First-principles data

- hexagonal Ba3PdIn3Sn2 (P-62m): DFT (r2SCAN) optical reflectivity R at 450 nm 50 %, optical reflectivity R at 550 nm 49 %, optical reflectivity R at 633 nm 54 %, optical reflectivity R at 650 nm 56 %
- CaMg2Au2Ga2 (R-3m): DFT (r2SCAN) zz component of the Ca electric-field-gradient tensor in its principal axis system -0.05 ×10²¹ V/m², (Vxx − Vyy)/Vzz at the Ca site 0.00, Ca quadrupolar coupling constant CQ (absolute value) 0.047 MHz, highest NQR transition frequency for Ca 0.010 MHz, zz component of the Mg electric-field-gradient tensor in its principal axis system 0.09 ×10²¹ V/m², (Vxx − Vyy)/Vzz at the Mg site 0.00